DFT results

Compound; Symmetry; Theory; Mean atomic volume [Å3/atom]
Tl4AgBr3I2; C2/m; DFT (PBEsol); 34